Simulation summary

When SrCaTi2O6 in I-42m is calculated with PBE+U (remark: doubtful: it includes the strain energy of another functional's geometry), the energy of mixing from SrTiO3 and CaTiO3 in the I4/mcm structure is 5.890 meV/atom.